First-principles data

harmonic transition-state theory on optB88-vdW//rev-vdW-DF2 predicts that the elementary step Hf(NH3)Cl4* → Hf(NH3)Cl3* + Cl* at the Hf/N-terminated (100) surface of HfN (remark: the same calculation in rev-vdW-DF2 missed its lab check on barriers) has a log₁₀ of the forward rate constant kf (s⁻¹) at 200 °C of 3.0, a log₁₀ of the forward rate constant kf (s⁻¹) at 300 °C of 4.6, a log₁₀ of the forward rate constant kf (s⁻¹) at 400 °C of 5.8 and a common logarithm of the rate constant of the back reaction in s⁻¹ per site, at 300 °C and unit coverages of 9.7.

harmonic transition-state theory on RPBE//rev-vdW-DF2 gives the Langmuir–Hinshelwood step RhF6* + H* → RhF5* + HF* on the (111) surface of Rh precovered with 9.9 H per nm² (supercell area of 1.01 nm²) (remark: the barrier may be too low, as DFT didn't follow the whole path; DFT didn't follow the whole path; may be too fast, as any rise to the separated fragments isn't counted) a log10 of the forward rate constant in s⁻¹ at 200 °C, per site at unit coverages of 5.7, a log10 of the forward rate constant in s⁻¹ at 300 °C, per site at unit coverages of 7.0 and a log10 of the forward rate constant in s⁻¹ at 400 °C, per site at unit coverages of 8.0.

harmonic transition-state theory on RPBE//rev-vdW-DF2 predicts that AlH2(CH3)* dissociating to AlH2* + CH3* on Al/Cu-terminated θ-CuAl2 (101) has a log₁₀ of the forward rate constant kf (s⁻¹) at 200 °C of 4.9, a log₁₀ of the forward rate constant kf (s⁻¹) at 300 °C of 6.3, a log₁₀ of the forward rate constant kf (s⁻¹) at 400 °C of 7.2, a common logarithm of the rate constant of the back reaction in s⁻¹ per site, at 300 °C and unit coverages of 8.5 and a log10 γ at 300 °C, γ = reaction probability per gas-surface collision of -1.5.

harmonic transition-state theory on rev-vdW-DF2 gives the reaction MoBr4* → MoBr3* + Br* on Mo(110) precovered with 14.3 Al per nm² (1.12 nm² cell) (remark: this method missed its lab check on clean surfaces' barriers; it may split as it lands; may be too fast, as any rise to the separated fragments isn't counted) a log₁₀ of the forward rate constant kf (s⁻¹) at 200 °C of 10.6, a log₁₀ of the forward rate constant kf (s⁻¹) at 300 °C of 11.0 and a log₁₀ of the forward rate constant kf (s⁻¹) at 400 °C of 11.2.

harmonic transition-state theory on rev-vdW-DF2 predicts that the reaction CH3CH2OH* → CH2CH2OH* + H* on Ru(0001) precovered with 2.9 tmm per nm² (1.02 nm² cell, tmm: trimethylenemethane) (remark: this method missed its lab check on clean surfaces' barriers) has a log₁₀ of the forward rate constant kf (s⁻¹) at 200 °C of -2.4, a log₁₀ of the forward rate constant kf (s⁻¹) at 300 °C of -0.2, a log₁₀ of the forward rate constant kf (s⁻¹) at 400 °C of 1.4, a common logarithm of the rate constant of the back reaction in s⁻¹ per site, at 300 °C and unit coverages of 5.2 and a log10(reaction probability per collision from the gas) at 300 °C, site blocking by the layer ignored of -13.2.

harmonic transition-state theory on r2SCAN+rVV10//rev-vdW-DF2 predicts that SiH2SiH2* + SiH3* formation from SiH3SiH2SiH2* on the (210) plane of HfSi with a terminating Si layer (unit cell edges b < c < a) (remark: the same calculation in rev-vdW-DF2 missed its lab check on barriers; an adsorbate has partly split; no saddle was found on the path) has a log₁₀ of the forward rate constant kf (s⁻¹) at 200 °C of 9.6, a log₁₀ of the forward rate constant kf (s⁻¹) at 300 °C of 10.3 and a log₁₀ of the forward rate constant kf (s⁻¹) at 400 °C of 10.9.

harmonic transition-state theory on RPBE//rev-vdW-DF2 predicts that HCHO* → HCO* + H* on Ir(111) precovered with 2.9 CH2CHCH2/nm² (supercell area of 1.03 nm²) (remark: the saddle is mainly another motion than the bond's breaking) has a log₁₀ of the forward rate constant kf (s⁻¹) at 200 °C of 11.5, a log₁₀ of the forward rate constant kf (s⁻¹) at 300 °C of 11.6, a log₁₀ of the forward rate constant kf (s⁻¹) at 400 °C of 11.8 and a common logarithm of the rate constant of the back reaction in s⁻¹ per site, at 300 °C and unit coverages of 6.0.

harmonic transition-state theory on rev-vdW-DF2 predicts that the Ti(CH3)2* + H* → Ti(CH3)* + CH4* step on C54-structured TiSi2(131) with Si/Ti termination, Miller indices referred to axes a < b < c (remark: this method missed its lab check on barriers; the saddle is only one stage's, and another may be higher; DFT didn't follow the whole path) has a log10 of the forward rate constant in s⁻¹ at 200 °C, per site at unit coverages of -1.0, a log10 of the forward rate constant in s⁻¹ at 300 °C, per site at unit coverages of 1.5, a log10 of the forward rate constant in s⁻¹ at 400 °C, per site at unit coverages of 3.3 and a common logarithm of the rate constant of the back reaction in s⁻¹ per site, at 300 °C and unit coverages of 6.6.

harmonic transition-state theory on optB88-vdW//rev-vdW-DF2 gives the reaction Ni(iPr-amd)2* → Ni(iPr-amd)* + iPr-amd* on Al/Ni-terminated NiAl(110) precovered with 2.4 CH3 per nm² (1.64 nm² cell, iPr-amd: N,N'-diisopropylacetamidinate) (remark: the same calculation in rev-vdW-DF2 missed its lab check on clean surfaces' barriers; only an estimate, as no saddle converged; may be too fast, as any rise to the separated fragments isn't counted) a log₁₀ of the forward rate constant kf (s⁻¹) at 200 °C of 7.3, a log₁₀ of the forward rate constant kf (s⁻¹) at 300 °C of 8.3 and a log₁₀ of the forward rate constant kf (s⁻¹) at 400 °C of 9.0.

harmonic transition-state theory on r2SCAN+rVV10//rev-vdW-DF2 gives the reaction Al(CH3CH(CH2)CH3)3* + Ni(tmeda)Cl2* → Al(CH3CH(CH2)CH3)3Cl* + Ni(tmeda)Cl* on Al-terminated Ni2Al3(10-11) (tmeda: tetramethylethylenediamine) (remark: the same calculation in rev-vdW-DF2 missed its lab check on barriers; the barrier may be far too high, as the path may not begin at the reactant's lowest pose; only an estimate, as no saddle converged) a log10 of the forward rate constant in s⁻¹ at 200 °C, per site at unit coverages of 8.1, a log10 of the forward rate constant in s⁻¹ at 300 °C, per site at unit coverages of 9.1, a log10 of the forward rate constant in s⁻¹ at 400 °C, per site at unit coverages of 9.7 and a common logarithm of the rate constant of the back reaction in s⁻¹ per site, at 300 °C and unit coverages of 5.7.

harmonic transition-state theory on rev-vdW-DF2 gives the reaction AlH(CH3)2* → AlH(CH3)* + CH3* on Al-terminated RuAl(100) precovered with 1.9 chd per nm² (1.61 nm² cell, chd: 1,3-cyclohexadiene) (remark: this method missed its lab check on clean surfaces' barriers) a log₁₀ of the forward rate constant kf (s⁻¹) at 200 °C of 2.9, a log₁₀ of the forward rate constant kf (s⁻¹) at 300 °C of 4.7, a log₁₀ of the forward rate constant kf (s⁻¹) at 400 °C of 6.0, a common logarithm of the rate constant of the back reaction in s⁻¹ per site, at 300 °C and unit coverages of 7.2 and a log10(reaction probability per collision from the gas) at 300 °C, site blocking by the layer ignored of 0.0.

harmonic transition-state theory on RPBE//rev-vdW-DF2 gives the reaction RhCl(CO)2* → Rh(CO)2* + Cl* on Al/Rh-terminated RhAl(110) precovered with 4.0 C2H5 per nm² (1.01 nm² cell) (remark: may be too fast, as any rise to the separated fragments isn't counted) a log₁₀ of the forward rate constant kf (s⁻¹) at 200 °C of 12.1, a log₁₀ of the forward rate constant kf (s⁻¹) at 300 °C of 12.2, a log₁₀ of the forward rate constant kf (s⁻¹) at 400 °C of 12.3 and a log10(reaction probability per collision from the gas) at 300 °C, site blocking by the layer ignored of 0.0.

harmonic transition-state theory on rev-vdW-DF2 predicts that the reaction Ni(tmeda)Cl2* → NiCl2* + tmeda* on Ni/Si-terminated NiSi(111) precovered with 5.2 Cl per nm² (1.54 nm² cell, tmeda: tetramethylethylenediamine) (remark: this method missed its lab check on clean surfaces' barriers; the layer rearranges into a higher form than its reference, and a lower one may exist; the search may have missed a lower arrangement of the layer; the path may rise further; only an estimate, as no saddle converged; may be too fast, as any rise to the separated fragments isn't counted) has a log₁₀ of the forward rate constant kf (s⁻¹) at 200 °C of 10.5, a log₁₀ of the forward rate constant kf (s⁻¹) at 300 °C of 10.8 and a log₁₀ of the forward rate constant kf (s⁻¹) at 400 °C of 10.9.

harmonic transition-state theory on optB88-vdW//rev-vdW-DF2 gives the reaction CuI* → Cu* + I* on Al/Cu-terminated η2-CuAl(001) (axes b < c < a) (remark: the same calculation in rev-vdW-DF2 missed its lab check on barriers; the saddle has no imaginary mode on a rigid slab) a log₁₀ of the forward rate constant kf (s⁻¹) at 200 °C of 8.4, a log₁₀ of the forward rate constant kf (s⁻¹) at 300 °C of 9.1, a log₁₀ of the forward rate constant kf (s⁻¹) at 400 °C of 9.5, a common logarithm of the rate constant of the back reaction in s⁻¹ per site, at 300 °C and unit coverages of 11.1 and a log10 γ at 300 °C, γ = reaction probability per gas-surface collision of 0.0.

harmonic transition-state theory on optB88-vdW//rev-vdW-DF2 gives the surface step Zr(CH3C(CH2)CH3)F3* → ZrF3* + CH3C(CH2)CH3* on ZrAl3(110) (D023 structure, Al-terminated) (remark: the same calculation in rev-vdW-DF2 missed its lab check on barriers) a log₁₀ of the forward rate constant kf (s⁻¹) at 200 °C of -0.6, a log₁₀ of the forward rate constant kf (s⁻¹) at 300 °C of 1.8, a log₁₀ of the forward rate constant kf (s⁻¹) at 400 °C of 3.5 and a common logarithm of the rate constant of the back reaction in s⁻¹ per site, at 300 °C and unit coverages of 6.1.